r2SCAN with semicore states gives an O atom (bonded to 2 Ga and 1 Zn at 1.83 to 1.92 Å) in low-density amorphous InGaZnO4 (4.75 g/cm³) (defect-free, quenched sample 5) (remark: such values missed their lab check; a learned potential made the glass) a quadrupole coupling C_Q of ¹⁷O of 5.46 MHz.